DFT results

N on O's site next to Ta on Hf's site in monoclinic HfO2 (space group P21/c) (on the O site with 3 Hf neighbours at a mean 2.08 Å, net spin 1 μB at charge +3 and 0 μB at charge +2, in a metastable form at charge +3) was studied in r²SCAN (remark: one charge is never the lowest (negative U); the pair isn't bound at some charges; the host also self-traps holes; such energies were too low in their lab check), where its vertical photoionization energy (hole release from charge +3) equals 1.82 eV.